DFT results

Within LDA, the Ag$_{2}$Cu$_{5}$ (11$\bar{2}$0) surface (R$\bar{3}$m) (film thickness 4.0 Å) (remark: doubtful: it includes the strain energy of another functional's geometry) is found to have a surface energy γ of 1.64 J m-2.
the RuFeRhGa (110) surface (F$\bar{4}$3m) (film thickness 6.3 Å) was studied in PBEsol, where its magnetic moment per atom equals 0.91 μB/atom.
BaPdCuGa (R3m) was studied in MACE-MPA-0 (machine-learned potential), where its wavenumber of the lowest-lying optical phonon at the Brillouin zone centre (negative if imaginary) equals 40.28 1/cm.
A nanosheet of V$_{2}$Pt$_{3}$S$_{3}$Se$_{7}$ was studied in r2SCAN, where its cell parameter a equals 3.577 angstrom, its b lattice parameter equals 29.85 angstrom and its height difference Δz between the highest and lowest atoms equals 3.485 angstrom.
Within mBEEF, neutral magnesium on the palladium site (12-fold site) in MgPd$_{5}$Ga (P4/mmm) (28 atoms per supercell) is found to have a mean density of states in a window of roughly ±0.4 eV centred on E$_{F}$ of 0.469 states/eV per atom.
The (11-20) surface of Sc2SbTe (R3m) (8.1 Å film) was studied in LDA, where its mean density of states in a window of roughly ±0.2 eV centred on E$_{F}$ equals 0.740 states/eV per atom.
Within r2SCAN, Sr$_{2}$LaIr$_{6}$Si$_{6}$ (Fmmm) is found to have a theoretical E$_{gap}$ of 0.00 eV.
Within PET-OMAD-S (machine-learned potential), In$_{2}$AlGa$_{5}$P$_{6}$Sb$_{2}$ (Cm) is found to have an atomic volume of 23.5 Å3/atom.
Within r2SCAN, FeNiRh$_{4}$S$_{8}$ (F$\bar{4}$3m) is found to have a calculated density of 5.810 g/cm3, a mean distance to the closest neighbouring atom of 2.207 angstrom, a cell parameter a of 9.636 angstrom, an average bond length from Fe to its 4 closest atoms of 2.113 angstrom and an average bond length from Ni to its 4 closest atoms of 2.175 angstrom.
A neutral iodine interstitial in InPb$_{2}$I$_{5}$ (Fmmm) (32-site supercell, all Δμ = 0 relative to the elemental phases) was studied in vdW-DF3-opt1 (remark: doubtful: it includes the strain energy of another functional's geometry), where its defect formation energy equals 0.71 eV.
Within SevenNet-l3i5 (machine-learned potential), silver at the magnesium position (next to 6 Mg and 8 Y) in Mg$_{3}$Y$_{4}$Ga (P4/mmm) (1/12 substitution) is found to have a substitutional energy of -0.37 eV.
Within HSE06, the Hf$_{2}$Zr$_{3}$C$_{2}$N$_{3}$ (110) surface (I4/mmm) (film thickness 4.6 Å) (remark: doubtful: it includes the strain energy of another functional's geometry) is found to have a surface energy γ of 1.79 J m-2.
Within HISS, iron at the vanadium position in a sheet of VPdTe$_{4}$ (1/6 substitution) is found to have a max. atomic spin moment m$_{s}$ of 1.760 μB.
Within HSE03, the Ba$_{2}$AuP (110) surface (Fm$\bar{3}$m) (film thickness 8.3 Å) is found to have an E$_{vac}$ − E$_{VBM}$ of 3.06 eV.
Within PBEsol, Zn$_{5}$TeS$_{2}$Se$_{2}$ (P1) is found to have a calculated density of 5.103 g/cm3, a mean distance to the closest neighbouring atom of 2.378 angstrom, a cell parameter a of 5.608 angstrom, a b lattice parameter of 6.861 angstrom, a c lattice constant of 6.867 angstrom and an average bond length from S to its 4 closest atoms of 2.337 angstrom.
A nanosheet of Cu$_{2}$VS$_{4}$ was studied in PBEsol, where its work function Φ equals 5.94 eV.
Within PBEsol, tellurium at the bismuth position (next to 3 Al and 1 Ga) in ordered Ga$_{0.5}$Al$_{0.5}$Bi (R3m) (1/14 substitution) is found to have a mean density of states in a window of roughly ±0.4 eV centred on E$_{F}$ of 0.137 states/eV per atom.
A neutral vacancy on the cobalt sublattice (next to 5 Fe and 3 Ge) in Fe$_{2}$Co$_{3}$Ge (P$\bar{3}$m1) (36 atoms per supercell) was studied in r2SCAN+rVV10 (remark: doubtful), where its mean density of states in a window of roughly ±0.4 eV centred on E$_{F}$ equals 0.259 states/eV per atom and its spin polarization near the Fermi level equals 11.70 %.
The (001) surface of ScSe2 (C2/m) (10.4 Å film) was studied in r2SCAN+rVV10, where its E$_{vac}$ − E$_{VBM}$ equals 5.49 eV.
Tin at the titanium position in Ni3Sn-type Ti$_{3}$In (1/18 substitution) was studied in HSE06, where its mean density of states in a window of roughly ±0.4 eV centred on E$_{F}$ equals 0.661 states/eV per atom.
Germanium at the arsenic position (next to 1 Cs, 3 K and 7 Rb) in CsRb$_{3}$K$_{2}$As$_{2}$ (P3m1) (1/8 substitution) was studied in r2SCAN, where its substitutional energy equals 2.29 eV.
Within r2SCAN, the (110) surface of V2Pt3 (I4/mmm) (3.8 Å film) is found to have a surface energy γ of 2.55 J m-2.
Gallium at the tantalum position (site 1 of 3) in 4Ha-TaSe$_{2}$ (dopant: Ga, 25%) was studied in optB88-vdW, where its mean density of states in a window of roughly ±0.4 eV centred on E$_{F}$ equals 0.658 states/eV per atom.
A neutral vacancy on the oxygen sublattice (next to 2 Pd and 1 Sb) in Pd$_{3}$SbO$_{8}$ (R$\bar{3}$m) (24-site supercell, all Δμ = 0 relative to the elemental phases) was studied in r2SCAN, where its defect formation energy equals 1.79 eV.